Computed values

With PBEsol0, we obtain for MgHgSe2 (P3m1) a computed electronic band gap of 1.59 eV. Calculations on monoclinic ordered Ti₀.₅Zr₀.₅Se₁.₅Te₀.₅ (P2₁/m) with PBE+D3(BJ) yield an average of the 6 shortest interatomic distances from the Ti site of 2.661 Å. Calculations on orthorhombic BaTiO₃ with MACE-MPA-0 (machine-learned potential) yield an enthalpy of formation of -3.23 eV/atom. Experiment gives BaTiO3 (P4mm) a formation enthalpy of -1659.8 kJ/mol (298 K). With DFT-PBE, we obtain for W a N(E) within ~0.2 eV of E_F of 0.447 states/eV per atom, a mean Fermi velocity ⟨v_F⟩ of 7.997 10⁵ m/s, a VRH shear modulus G of 149.8 GPa, a Young's modulus E in the Hill approximation of 386.1 GPa, an elastic stiffness coefficient c11 of 513.5 GPa and an elastic stiffness coefficient c12 of 200.8 GPa. Measurements on it find a shear modulus of 150 GPa, a Young's modulus of 407 GPa (wire), a C11 of 523 GPa (cubic, single crystal, 298 K, adiabatic) and a C12 of 198 GPa (bcc, single crystal, 298 K).